silicon carbide (SiC) (No. 186), SSSF (3,1) on (0001), 4H stacking, Zhdanov indices ordered towards the Si face, ε⊥ = −3%, negative for compression, with work against the corresponding constant stress counted by DFT (r2SCAN) → expansion normal to the fault plane 0.003 Å, fault-induced potential step ΔV (electron potential energy), crossing towards the cation face -0.008 eV